Co₁₀InNi₂Rh₃ (space group Pm) by HSE12s (remark: doubtful: it includes the strain energy of another functional's geometry) => mixing enthalpy with respect to R3m Co₅In₂Ni and R3m Co₅Rh₂Ni -98.71 meV per atom